Relaxed structures from a DFT study of Si on S's site in free-standing monolayer 1T-ZrS2

They can include metastable forms and reference structures, such as a clean host or a free molecule. Learned potentials proposed many of the starting structures, and made any amorphous part.

A slab (S71SiZr36, charge +2), relaxed in r2SCAN+rVV10:
108
Lattice="22.0701 0 0 -11.035 19.1132 0 0 0 19" pbc="T T F"
S 1.946 1.155 7.735
S 20.127 1.152 7.717
S 11.04 16.665 7.718
S 0.005 4.241 7.967
S 3.846 4.355 8.015
S 18.221 4.36 8.006
S 7.346 16.949 8.004
S -7.345 16.952 8.024
S 5.61 1.133 8.073
S 16.457 1.136 8.059
S 9.201 13.674 8.146
S 3.659 16.99 8.14
S 9.215 1.105 8.228
S 12.852 1.107 8.224
S -1.886 7.455 8.161
S 1.887 7.453 8.159
S -3.711 10.605 8.248
S -0.002 10.618 8.204
S 3.709 10.603 8.237
S 12.875 13.678 8.157
S -5.534 13.762 8.203
S -1.846 13.791 8.21
S 1.841 13.79 8.202
S 5.533 13.758 8.185
S -3.663 16.99 8.154
S -0.003 17.002 8.197
S 7.399 4.286 8.273
S 11.035 4.281 8.326
S 14.671 4.289 8.273
S 5.564 7.436 8.28
S 16.506 7.439 8.287
S 7.384 10.577 8.294
S 11.039 10.558 8.323
S 14.689 10.58 8.308
S 9.214 7.425 8.364
S 12.859 7.428 8.37
Zr 11.034 18.962 8.608
Zr 2.032 3.288 9.149
Zr 20.039 3.287 9.128
Zr 3.728 0.029 9.295
Zr 18.34 0.026 9.274
Zr 9.219 15.859 9.378
Zr 12.851 15.862 9.393
Zr 0.001 6.368 9.489
Zr 5.522 15.919 9.538
Zr 5.588 3.188 9.645
Zr 16.484 3.187 9.639
Zr -1.832 9.565 9.638
Zr 1.83 9.566 9.632
Zr 3.677 12.742 9.646
Zr -5.522 15.921 9.559
Zr -1.839 15.92 9.624
Zr 1.839 15.92 9.616
Zr -3.661 19.092 9.592
Zr 3.661 19.093 9.578
Zr 9.215 3.187 9.737
Zr 12.856 3.187 9.736
Zr -3.694 6.431 9.669
Zr 3.698 6.433 9.67
Zr 5.532 9.574 9.719
Zr 16.54 9.573 9.731
Zr -7.354 12.74 9.7
Zr -3.678 12.743 9.66
Zr -0.001 12.747 9.654
Zr 7.355 12.739 9.683
Zr 11.035 12.704 9.686
Zr 0.001 19.106 9.651
Zr 7.368 6.38 9.783
Zr 11.036 6.375 9.831
Zr 14.704 6.378 9.789
Zr 9.197 9.549 9.798
Zr 12.875 9.549 9.809
S -9.423 18.219 10.606
S 9.412 18.215 10.594
S 3.509 2.099 10.803
S 18.57 2.094 10.784
S -1.799 5.127 10.855
S 1.8 5.135 10.865
S 11.03 14.978 10.934
S -5.643 18.109 10.914
S 5.646 18.107 10.894
S 0.002 8.407 11.023
S 3.722 14.904 11.037
S -7.432 14.957 10.981
S 7.428 14.956 10.962
S 7.304 2.083 11.097
S 14.77 2.08 11.09
S 5.46 5.26 11.116
S 16.614 5.255 11.115
S -3.638 8.47 11.124
S 3.641 8.475 11.118
S -5.51 11.707 11.14
S -1.835 11.672 11.09
S 1.839 11.673 11.083
S 5.511 11.708 11.124
S -3.718 14.904 11.051
S 0.003 14.879 11.071
S 1.875 18.05 11.058
S -1.87 18.05 11.065
S 11.036 2.086 11.152
S 9.176 5.275 11.222
S 12.894 5.273 11.224
S 7.328 8.499 11.209
S 14.742 8.497 11.219
S 9.196 11.731 11.16
S 12.869 11.732 11.169
Si -0.01 0.58 11.283
S 11.033 8.502 11.254

A slab (S71SiZr36), relaxed in r2SCAN+rVV10:
108
Lattice="22.0701 0 0 -11.035 19.1132 0 0 0 19" pbc="T T F"
S 0.098 4.359 7.805
S 3.82 4.307 7.915
S 18.319 4.353 7.85
S 20.304 0.858 7.965
S 12.843 1.036 8.019
S 16.534 1.004 7.95
S 7.411 4.275 8.042
S 14.643 4.32 8.003
S 16.43 7.562 8.04
S 1.835 0.954 8.111
S 5.528 1.008 8.087
S 9.195 1.035 8.074
S 11.024 4.293 8.061
S 1.856 7.446 8.112
S 5.591 7.505 8.087
S 9.234 7.504 8.136
S -0.02 16.929 8.137
S 3.674 16.912 8.102
S -1.806 7.361 8.2
S 12.867 7.511 8.163
S -0.012 10.569 8.229
S 3.666 10.603 8.206
S 7.381 10.659 8.225
S 1.827 13.74 8.199
S -1.848 13.751 8.228
S 5.528 13.764 8.212
S -3.696 16.928 8.188
S 7.381 16.913 8.152
S -3.691 10.605 8.26
S 11.052 10.68 8.27
S 14.706 10.664 8.283
S -5.535 13.788 8.287
S 9.217 13.829 8.293
S 12.87 13.851 8.33
S -7.377 16.953 8.262
S 11.045 17.047 8.334
Zr 20.234 3.103 8.958
Zr 1.922 3.185 9.188
Zr 16.56 3.158 9.317
Zr 18.162 6.466 9.265
Zr 12.879 3.163 9.432
Zr 3.726 6.355 9.443
Zr 3.667 19.097 9.435
Zr 5.557 3.18 9.453
Zr 9.214 3.179 9.489
Zr 0.104 6.262 9.532
Zr 7.369 6.373 9.518
Zr -3.673 19.109 9.537
Zr -0.004 19.094 9.517
Zr 7.333 19.107 9.485
Zr 3.689 0.024 9.623
Zr 11.007 6.38 9.556
Zr 14.62 6.351 9.568
Zr 5.539 9.557 9.625
Zr -1.839 15.914 9.633
Zr 1.839 15.904 9.581
Zr 5.526 15.922 9.602
Zr -1.831 9.495 9.66
Zr 1.863 9.521 9.66
Zr -5.552 9.628 9.724
Zr 9.198 9.581 9.659
Zr 12.859 9.582 9.706
Zr -3.667 12.738 9.693
Zr 0.001 12.704 9.669
Zr 3.687 12.728 9.656
Zr 7.368 12.773 9.703
Zr -5.526 15.939 9.697
Zr 9.219 16.008 9.713
Zr -0.029 0.214 9.767
Zr -7.388 12.797 9.754
Zr 11.023 12.785 9.752
Zr -9.229 16.015 9.776
S 18.399 2.195 10.695
S 14.747 2.139 10.833
S 16.616 5.279 10.831
S 7.373 2.145 10.936
S 11.06 2.127 10.92
S 3.678 2.225 10.867
S 1.974 5.202 10.857
S 5.55 5.288 10.918
S 1.86 18.076 10.947
S 5.487 18.106 10.94
Si -0.159 2.541 11.021
S -1.224 4.48 11.046
S 9.205 5.285 10.969
S 12.875 5.254 10.971
S -3.707 8.325 10.99
S 0.006 8.342 11.036
S 3.707 8.413 11.016
S 7.362 8.452 11.043
S -1.818 18.074 11.003
S 14.704 8.434 11.08
S 11.023 8.453 11.08
S -1.83 11.611 11.111
S 1.844 11.632 11.098
S 5.508 11.658 11.098
S 9.182 11.672 11.149
S -3.652 14.866 11.114
S 0.015 14.856 11.063
S 3.666 14.874 11.05
S 7.315 14.901 11.111
S -5.48 18.107 11.058
S -9.174 18.187 11.132
S 9.087 18.168 11.07
S -5.503 11.67 11.169
S 12.868 11.678 11.178
S -7.339 14.9 11.186
S 11.012 14.914 11.195

A slab (S71SiZr36), relaxed in r2SCAN+rVV10:
108
Lattice="22.0701 0 0 -11.035 19.1132 0 0 0 19" pbc="T T F"
S 20.261 0.931 7.745
S 0.126 4.285 7.744
S 18.125 4.401 7.692
S 1.828 1.067 7.971
S 16.522 1.06 8
S 3.843 4.333 7.963
S -1.853 7.46 8.001
S 1.93 7.476 8.042
S 11.044 16.808 7.966
S 7.365 16.889 8.042
S 5.555 1.08 8.118
S 12.85 1.084 8.144
S 14.613 4.304 8.089
S 16.453 7.491 8.088
S -3.71 10.628 8.146
S 0.009 10.63 8.11
S -7.354 16.948 8.119
S -3.677 16.988 8.15
S 3.673 16.974 8.109
S 9.2 1.083 8.187
S 7.384 4.278 8.208
S 11.016 4.279 8.207
S 5.565 7.452 8.208
S 12.829 7.459 8.232
S 3.714 10.618 8.181
S 7.376 10.607 8.235
S 14.676 10.619 8.207
S -5.534 13.788 8.188
S -1.848 13.805 8.163
S 1.848 13.798 8.163
S 5.535 13.773 8.18
S 9.203 13.754 8.207
S 12.861 13.765 8.207
S -0.006 16.996 8.163
S 9.196 7.449 8.27
S 11.021 10.61 8.27
Zr 20.095 3.263 8.64
Zr 2.035 3.306 9.148
Zr 11.028 18.886 9.156
Zr 0.048 6.405 9.303
Zr 7.351 19.053 9.302
Zr 16.496 3.238 9.358
Zr 18.315 6.392 9.359
Zr 3.676 0.001 9.476
Zr 14.705 0.01 9.526
Zr -1.853 9.558 9.527
Zr 11.033 -0.001 9.608
Zr 5.588 3.172 9.611
Zr 12.863 3.188 9.626
Zr 3.721 6.441 9.6
Zr 14.673 6.392 9.615
Zr 1.832 9.584 9.562
Zr 16.543 9.564 9.625
Zr -3.678 12.744 9.61
Zr -0.006 12.747 9.589
Zr 3.672 12.746 9.615
Zr -9.152 15.873 9.612
Zr -5.507 15.928 9.595
Zr -1.836 15.925 9.612
Zr 1.831 15.931 9.588
Zr 5.489 15.919 9.564
Zr 9.157 15.857 9.599
Zr -3.674 19.102 9.596
Zr 9.217 3.19 9.654
Zr 7.369 6.379 9.702
Zr 11.024 6.379 9.708
Zr 5.531 9.575 9.674
Zr 9.198 9.555 9.738
Zr 12.862 9.561 9.707
Zr 7.347 12.723 9.675
Zr 11.034 12.726 9.7
Zr 14.72 12.721 9.657
S 18.618 2.239 10.613
S -1.826 5.051 10.614
S 3.53 2.178 10.847
S 1.748 5.186 10.791
S 9.253 18.192 10.795
S 16.622 5.268 10.894
S -0.017 8.369 10.901
S 5.617 18.128 10.901
S -9.315 18.152 10.851
S 14.812 2.152 10.952
S -3.655 8.395 10.952
S -1.835 11.633 11.015
S 1.822 11.659 11.038
S -3.686 14.869 11.05
S 3.687 14.891 11.037
S -5.585 18.089 10.995
S 1.881 18.07 11.014
S 7.324 2.111 11.084
S 11.05 2.11 11.076
S 5.464 5.292 11.061
S 9.186 5.29 11.133
S 12.909 5.295 11.092
S 3.626 8.472 11.071
S 7.326 8.494 11.149
S 14.742 8.47 11.091
S -5.499 11.672 11.078
S 5.487 11.697 11.102
S 9.181 11.707 11.149
S 12.884 11.697 11.132
S -7.363 14.9 11.084
S 0.007 14.862 11.052
S 7.351 14.922 11.072
S 11.022 14.919 11.06
S -1.846 18.056 11.05
S 11.039 8.492 11.177
Si -1.371 2.911 11.308

A slab (S71SiZr36), relaxed in r2SCAN+rVV10:
108
Lattice="22.0701 0 0 -11.035 19.1132 0 0 0 19" pbc="T T F"
S 20.211 0.898 7.789
S 0.103 4.235 7.89
S 18.188 4.266 7.921
S 3.831 4.298 8.045
S -1.861 7.451 7.974
S 7.317 16.935 8.024
S 16.512 1.065 8.112
S 1.909 7.445 8.053
S 16.491 7.433 8.103
S -3.719 10.639 8.087
S -0.006 10.641 8.056
S 3.707 10.618 8.102
S 9.193 13.73 8.099
S -1.867 13.832 8.133
S 1.826 13.818 8.116
S 5.509 13.787 8.103
S 3.649 16.995 8.129
S 11.012 16.959 8.092
S 1.758 1.077 8.178
S 5.505 1.08 8.22
S 9.187 1.078 8.234
S 12.854 1.083 8.216
S 7.378 4.244 8.24
S 14.703 4.219 8.211
S 5.556 7.413 8.175
S 9.212 7.405 8.23
S 12.865 7.404 8.215
S 7.37 10.575 8.151
S 11.036 10.587 8.179
S 14.678 10.62 8.154
S -5.551 13.83 8.156
S 12.862 13.82 8.155
S -7.389 17.02 8.179
S -3.709 17.008 8.186
S -0.026 17.011 8.176
S 11.049 4.238 8.257
Zr 20.188 3.179 8.946
Zr 2.046 3.32 9.292
Zr -0.025 6.393 9.396
Zr 7.414 19.097 9.406
Zr -3.666 6.351 9.45
Zr -1.859 9.562 9.465
Zr 1.825 9.575 9.476
Zr -0.011 12.751 9.539
Zr 3.677 12.75 9.549
Zr 5.524 15.929 9.546
Zr 9.186 15.957 9.482
Zr 10.915 19.09 9.516
Zr 3.618 0.003 9.624
Zr 16.596 3.168 9.582
Zr 14.732 6.354 9.633
Zr 3.707 6.464 9.602
Zr 16.547 9.537 9.551
Zr 5.542 9.603 9.583
Zr 9.2 9.559 9.632
Zr 12.875 9.553 9.631
Zr -3.702 12.747 9.566
Zr 11.012 12.741 9.588
Zr 14.693 12.737 9.598
Zr 7.368 12.779 9.557
Zr -5.553 15.935 9.62
Zr -1.853 15.928 9.611
Zr 1.838 15.928 9.583
Zr 12.832 15.924 9.614
Zr -3.692 19.099 9.638
Zr 0.011 19.104 9.649
Zr 3.715 19.091 9.589
Zr 5.597 3.175 9.687
Zr 9.239 3.185 9.688
Zr 12.913 3.165 9.702
Zr 7.373 6.382 9.68
Zr 11.054 6.37 9.692
S -1.801 5.176 10.702
S 18.665 2.128 10.91
S 1.777 5.247 10.865
S -0.022 8.447 10.883
S -3.646 8.454 10.923
S 3.563 2.208 10.979
S 16.642 5.301 11
S 3.629 8.517 11.006
S 14.749 8.496 11.046
S -1.846 11.642 10.957
S -5.518 11.667 11.006
S 1.817 11.657 10.962
S 5.492 11.685 11.011
S 9.179 11.698 11.039
S 12.866 11.687 11.046
S -0.01 14.84 11.016
S -7.394 14.871 11.045
S -3.702 14.852 11.033
S 3.675 14.855 10.997
S 7.319 14.854 10.983
S 10.989 14.874 11.004
S 9.042 17.923 10.991
S 1.857 18.028 11.048
S -9.306 18.106 11.014
S 5.57 18.058 10.965
S 7.345 2.109 11.121
S 11.044 2.102 11.125
S 14.793 2.1 11.064
S 5.482 5.331 11.072
S 9.198 5.309 11.127
S 12.913 5.31 11.115
S 7.338 8.521 11.075
S 11.039 8.51 11.094
S -1.857 18.034 11.073
S -5.574 18.064 11.064
Si 20.832 1.803 11.211

A slab (S71SiZr36, net moment 2 μB), relaxed in r2SCAN+rVV10:
108
Lattice="22.0701 0 0 -11.035 19.1132 0 0 0 19" pbc="T T F"
S 20.155 1.022 7.642
S 18.254 4.299 7.833
S 11.007 16.85 7.832
S 1.841 1.133 7.854
S 16.457 1.085 7.877
S 0.058 4.218 7.855
S 3.855 4.353 7.894
S 7.326 16.902 7.877
S 5.554 1.104 8.015
S 14.672 4.276 8.045
S -1.854 7.436 7.981
S 1.891 7.449 8.013
S 0 10.618 8.03
S 1.833 13.791 8.042
S 5.526 13.764 8.049
S 9.196 13.758 8.043
S -7.366 16.982 7.982
S -3.683 16.995 8.032
S -0.018 16.997 8.043
S 3.647 16.975 7.99
S 9.201 1.094 8.07
S 12.841 1.094 8.051
S 7.396 4.286 8.101
S 11.041 4.279 8.118
S 12.869 7.438 8.138
S 16.526 7.435 8.068
S 5.568 7.454 8.1
S -3.699 10.614 8.056
S 3.706 10.612 8.068
S 7.384 10.613 8.117
S 11.033 10.617 8.139
S 14.691 10.61 8.099
S -5.535 13.795 8.056
S -1.851 13.801 8.056
S 12.86 13.786 8.068
S 9.217 7.45 8.162
Zr 20.128 3.208 8.968
Zr 10.999 19.019 8.965
Zr 2.093 3.336 9.121
Zr 7.294 19.082 9.125
Zr 3.679 0.008 9.367
Zr 16.495 3.192 9.374
Zr 0.003 6.375 9.365
Zr 5.491 15.919 9.424
Zr 9.169 15.878 9.372
Zr 3.654 19.1 9.426
Zr 5.625 3.188 9.522
Zr 12.874 3.18 9.548
Zr -3.686 6.384 9.454
Zr 3.731 6.47 9.521
Zr -1.838 9.555 9.46
Zr 1.835 9.573 9.467
Zr 16.547 9.561 9.52
Zr -3.683 12.743 9.5
Zr -0.007 12.746 9.493
Zr 3.668 12.748 9.495
Zr 7.347 12.749 9.548
Zr 14.711 12.742 9.52
Zr -9.193 15.921 9.454
Zr -5.522 15.935 9.461
Zr -1.843 15.925 9.493
Zr 1.827 15.924 9.469
Zr -3.67 19.107 9.468
Zr -0.004 19.107 9.497
Zr 9.239 3.195 9.553
Zr 7.386 6.392 9.596
Zr 11.046 6.382 9.607
Zr 14.71 6.381 9.562
Zr 5.544 9.595 9.552
Zr 9.207 9.567 9.608
Zr 12.872 9.559 9.588
Zr 11.039 12.739 9.563
S 18.56 2.061 10.726
S -1.8 5.097 10.691
S -9.364 18.198 10.69
S 9.221 18.237 10.725
S 3.571 2.171 10.777
S 1.822 5.199 10.777
S 5.603 18.104 10.769
S 14.776 2.099 10.899
S 16.61 5.234 10.901
S -3.654 8.442 10.924
S -0.005 8.418 10.874
S -1.843 11.655 10.927
S 1.828 11.669 10.929
S -7.394 14.92 10.924
S -3.706 14.881 10.927
S -0.006 14.866 10.933
S 3.688 14.891 10.914
S 7.363 14.939 10.898
S 10.994 14.959 10.9
S -5.59 18.091 10.876
S -1.858 18.052 10.93
S 1.862 18.052 10.915
S 7.344 2.103 10.974
S 11.047 2.1 10.986
S 5.499 5.303 10.963
S 9.203 5.297 11.032
S 12.908 5.29 11.009
S 3.65 8.5 10.974
S 7.346 8.513 11.032
S 14.745 8.488 11.002
S -5.514 11.686 10.954
S 5.499 11.708 10.986
S 9.192 11.725 11.009
S 12.881 11.716 11.003
S 11.048 8.506 11.053
Si 20.637 1.3 11.358

A slab (S71SiZr36), relaxed in r2SCAN+rVV10:
108
Lattice="22.0701 0 0 -11.035 19.1132 0 0 0 19" pbc="T T F"
S 3.638 4.223 7.942
S 1.883 0.929 7.989
S 5.539 1.037 7.991
S 9.215 1.055 8.018
S 12.915 1.063 8.05
S 7.332 4.231 8.003
S 11.017 4.239 8.031
S -0.093 4.35 7.987
S 18.238 4.353 7.994
S 5.491 7.42 8.003
S 9.174 7.422 8.015
S 12.847 7.433 8.038
S -1.886 7.481 8.008
S 1.829 7.463 7.988
S 16.491 7.476 8.015
S -3.7 10.636 8.003
S 0.013 10.647 7.997
S 3.683 10.639 8.017
S 7.341 10.609 8.033
S 11.021 10.597 8.04
S 14.687 10.604 8.02
S 12.881 13.731 8.02
S -5.514 13.778 8.006
S -1.817 13.817 8.001
S 1.867 13.828 8.026
S 11.051 16.804 8.001
S -7.339 16.925 8.013
S -3.648 16.987 8
S 0.034 17.002 8.027
S 14.674 4.264 8.06
S 5.54 13.84 8.052
S 9.191 13.763 8.065
S 3.728 17.017 8.072
S 16.683 1.034 8.169
S 7.399 17.115 8.172
S 20.505 1.219 8.613
Zr 1.746 3.131 9.326
Zr 5.468 3.171 9.417
Zr 3.642 6.336 9.417
Zr 7.319 6.349 9.433
Zr 0.003 6.442 9.422
Zr -1.828 9.605 9.416
Zr -3.653 12.757 9.434
Zr 0.024 12.768 9.448
Zr -5.47 15.913 9.42
Zr -1.805 15.936 9.45
Zr -7.293 19.081 9.426
Zr 7.382 0.001 9.459
Zr 11.053 0.01 9.475
Zr 14.74 0.031 9.513
Zr 9.184 3.181 9.459
Zr 12.882 3.19 9.489
Zr 16.558 3.207 9.52
Zr -2.008 3.563 9.501
Zr 11 6.357 9.462
Zr 14.663 6.372 9.499
Zr 18.294 6.519 9.469
Zr 9.166 9.534 9.463
Zr 12.841 9.538 9.496
Zr 1.852 9.578 9.455
Zr 5.509 9.55 9.459
Zr 16.521 9.596 9.468
Zr 7.365 12.749 9.493
Zr 11.01 12.7 9.503
Zr 14.731 12.696 9.471
Zr 3.696 12.753 9.475
Zr 12.953 15.769 9.477
Zr 1.876 15.949 9.48
Zr 5.558 15.936 9.516
Zr 9.218 15.926 9.527
Zr -10.79 18.78 9.507
Zr 18.424 0.02 9.821
Si -0.433 1.875 10.664
S 3.597 2.12 10.835
S 1.794 5.242 10.833
S 7.314 2.121 10.877
S 11.005 2.124 10.912
S 5.47 5.282 10.864
S 9.156 5.301 10.896
S 12.838 5.318 10.93
S 16.527 5.383 10.932
S -0.007 8.544 10.881
S 3.654 8.459 10.875
S 7.329 8.465 10.896
S 11.003 8.476 10.917
S 14.701 8.516 10.921
S -3.686 8.571 10.911
S 9.185 11.644 10.934
S -5.494 11.693 10.911
S -1.827 11.704 10.883
S 1.843 11.693 10.9
S 5.502 11.654 10.913
S 12.887 11.658 10.924
S -7.293 14.82 10.916
S 11.086 14.807 10.938
S -3.651 14.864 10.885
S 0.015 14.874 10.901
S 3.689 14.869 10.928
S -5.478 18.021 10.885
S -1.825 18.049 10.901
S 1.848 18.06 10.928
S 14.673 2.137 10.952
S -1.86 5.506 10.974
S 7.347 14.825 10.956
S -9.035 17.936 10.979
S 5.492 18.038 11.047
S 18.287 2.25 11.054
S 9.251 17.9 11.058

A slab (S71SiZr36), relaxed in r2SCAN+rVV10:
108
Lattice="22.0701 0 0 -11.035 19.1132 0 0 0 19" pbc="T T F"
S 0.001 4.333 7.645
S 1.781 1.034 7.857
S 20.29 1.034 7.857
S 3.788 4.344 7.853
S 18.281 4.344 7.856
S -1.906 7.509 7.879
S 1.907 7.507 7.877
S 11.036 16.784 7.909
S 5.524 1.081 7.985
S 16.546 1.081 7.988
S 5.559 7.458 8.048
S 16.512 7.457 8.05
S 0 10.66 8.003
S -1.851 13.821 8.049
S -7.374 16.939 8.023
S 7.374 16.939 8.024
S -3.681 16.995 8.046
S 3.681 16.995 8.048
S 9.198 1.086 8.062
S 12.873 1.086 8.063
S 7.367 4.27 8.078
S 11.036 4.276 8.117
S 14.704 4.27 8.08
S 9.201 7.438 8.145
S 12.87 7.438 8.146
S -3.722 10.635 8.057
S 3.722 10.635 8.056
S 7.38 10.6 8.135
S 14.69 10.6 8.136
S -5.541 13.787 8.075
S 1.851 13.822 8.05
S 5.541 13.788 8.075
S 9.206 13.756 8.109
S 12.865 13.756 8.108
S 0 17.005 8.067
S 11.036 10.594 8.173
Zr 1.897 3.272 8.979
Zr 20.172 3.272 8.979
Zr 0 6.449 9.129
Zr 11.035 18.825 9.123
Zr 3.676 0.004 9.37
Zr 18.393 0.004 9.373
Zr -3.706 6.42 9.386
Zr 3.707 6.421 9.383
Zr -1.835 9.588 9.429
Zr 1.835 9.588 9.428
Zr 7.349 0.007 9.469
Zr 11.035 0.008 9.511
Zr 14.721 0.006 9.472
Zr 5.522 3.193 9.468
Zr 9.195 3.192 9.526
Zr 12.874 3.191 9.529
Zr 16.546 3.192 9.471
Zr -3.67 12.753 9.506
Zr 0 12.761 9.48
Zr 3.67 12.752 9.506
Zr -9.141 15.837 9.534
Zr 9.14 15.837 9.534
Zr -5.505 15.93 9.473
Zr -1.836 15.938 9.504
Zr 1.836 15.938 9.505
Zr 5.504 15.929 9.475
Zr 7.362 6.374 9.569
Zr 11.035 6.374 9.599
Zr 14.709 6.374 9.571
Zr 9.194 9.547 9.617
Zr 12.876 9.547 9.618
Zr -5.505 9.561 9.556
Zr 5.505 9.562 9.555
Zr -7.336 12.703 9.562
Zr 7.336 12.703 9.563
Zr 11.035 12.71 9.607
S 3.469 2.2 10.698
S 18.602 2.2 10.7
S -1.69 5.208 10.739
S 1.69 5.209 10.738
S 0 8.408 10.776
S -9.289 18.132 10.783
S 9.289 18.132 10.783
S 7.298 2.138 10.927
S 14.772 2.138 10.93
S 5.415 5.307 10.915
S 16.654 5.306 10.917
S -3.62 8.466 10.9
S 3.62 8.466 10.899
S -1.824 11.666 10.926
S 1.823 11.666 10.926
S -3.687 14.891 10.938
S -0.001 14.88 10.938
S 3.686 14.89 10.939
S -5.585 18.101 10.884
S -1.865 18.075 10.94
S 1.863 18.075 10.941
S 5.585 18.101 10.886
S 11.034 2.127 10.962
S 9.17 5.294 11.013
S 12.899 5.294 11.015
S 7.318 8.483 11.017
S 14.752 8.483 11.018
S -5.488 11.689 10.999
S 5.487 11.688 10.999
S 9.176 11.687 11.045
S 12.893 11.687 11.045
S -7.338 14.896 10.976
S 7.338 14.896 10.977
S 11.035 14.895 10.974
S 11.034 8.485 11.054
Si 0.001 3.777 11.355

A slab (S71SiZr36, charge +1, net moment 1 μB), relaxed in r2SCAN+rVV10:
108
Lattice="22.0701 0 0 -11.035 19.1132 0 0 0 19" pbc="T T F"
S 0.001 4.332 7.636
S 1.784 1.029 7.857
S 20.29 1.03 7.854
S 3.799 4.347 7.86
S 18.271 4.349 7.86
S -1.917 7.506 7.885
S 1.916 7.505 7.882
S 11.037 16.78 7.911
S 5.528 1.084 8.007
S 16.542 1.086 8.002
S -0.001 10.659 7.998
S -7.377 16.939 8.029
S 7.378 16.939 8.023
S 9.199 1.093 8.096
S 12.869 1.094 8.094
S 7.373 4.277 8.116
S 14.697 4.277 8.116
S 5.569 7.457 8.078
S 16.501 7.457 8.082
S -3.73 10.635 8.067
S 3.729 10.634 8.062
S -5.546 13.788 8.09
S -1.855 13.825 8.056
S 1.852 13.825 8.052
S 5.546 13.787 8.082
S 9.209 13.752 8.125
S 12.862 13.753 8.129
S -3.683 17.001 8.059
S -0.001 17.014 8.079
S 3.682 17.001 8.052
S 11.035 4.278 8.163
S 9.204 7.436 8.194
S 12.867 7.436 8.196
S 7.385 10.597 8.158
S 11.036 10.591 8.206
S 14.686 10.598 8.163
Zr 1.904 3.266 8.961
Zr 20.165 3.265 8.961
Zr 0 6.448 9.104
Zr 11.035 18.824 9.116
Zr 3.674 -0.001 9.374
Zr 18.396 0.001 9.369
Zr 3.713 6.422 9.392
Zr 18.359 6.42 9.396
Zr -1.836 9.593 9.426
Zr 1.835 9.594 9.422
Zr 7.35 0.005 9.49
Zr 11.035 0.008 9.536
Zr 14.72 0.005 9.484
Zr 5.524 3.187 9.488
Zr 16.542 3.188 9.485
Zr -3.671 12.757 9.511
Zr 0 12.765 9.473
Zr 3.672 12.757 9.505
Zr -9.142 15.841 9.544
Zr 9.142 15.841 9.538
Zr -5.505 15.932 9.482
Zr -1.836 15.94 9.512
Zr 1.836 15.94 9.507
Zr 5.506 15.932 9.474
Zr 9.195 3.19 9.569
Zr 12.872 3.189 9.571
Zr 7.364 6.372 9.612
Zr 11.035 6.373 9.65
Zr 14.706 6.373 9.614
Zr -5.508 9.566 9.58
Zr 5.508 9.567 9.575
Zr -7.339 12.708 9.579
Zr 7.34 12.708 9.572
Zr 11.035 12.713 9.627
Zr 9.194 9.548 9.654
Zr 12.875 9.548 9.656
S 3.461 2.198 10.698
S 18.611 2.197 10.696
S -1.685 5.201 10.718
S 1.684 5.2 10.718
S 0.001 8.398 10.759
S -9.292 18.134 10.783
S 9.291 18.132 10.779
S 5.406 5.303 10.932
S 16.663 5.301 10.933
S -3.613 8.463 10.907
S 3.614 8.464 10.903
S -1.821 11.665 10.918
S 1.823 11.665 10.915
S -3.687 14.889 10.944
S 0.001 14.874 10.938
S 3.688 14.889 10.937
S -5.591 18.099 10.891
S 5.592 18.099 10.884
S 7.289 2.13 10.955
S 11.035 2.119 11
S 14.782 2.128 10.952
S 7.313 8.488 11.048
S -5.485 11.694 11.008
S 5.485 11.695 11.001
S -7.34 14.898 10.986
S 7.339 14.898 10.979
S 11.033 14.9 10.984
S -1.866 18.068 10.954
S 1.867 18.068 10.95
S 9.168 5.29 11.055
S 12.901 5.289 11.056
S 11.034 8.489 11.094
S 14.756 8.487 11.051
S 9.174 11.695 11.062
S 12.894 11.695 11.065
Si -0.002 3.778 11.364
